First-principles data

Within DFT (PBEsol), ZrGeO4 (space group P21) (remark: doubtful) is found to have a hole effective mass (harmonic mean over directions) of 2.491 m0.